DFT results

slab model of the tetragonal ZrO<sub>2</sub> (101) surface (P42/nmc, free-standing, 5 cation layers), planes indexed in a 3.6 × 3.6 × 5.2 Å lattice, strained by -1.5% along both in-plane axes, bare surfaces by r²SCAN+rVV10 (remark: not checked against measurements; the k-mesh can miss a band edge) -> average bulk-based EA of the two surfaces 3.09 eV
Pca2_1 HfO<sub>2</sub> (001) slab in vacuum (4 cation layers), c as polar axis, F⁻ bound to the positive polar surface and F on O sites of the negative one, areal density 1 per 26 Å² each by r²SCAN+rVV10 (remark: not checked against measurements; the k-mesh can miss a band edge) -> electron affinity (EA) based on the bulk conduction band edge, on the face with positive polarisation charge 1.92 eV, electron affinity E<sub>vac</sub> − E<sub>C</sub> (bulk E<sub>C</sub>, surface with negative bound polarization charge) 3.01 eV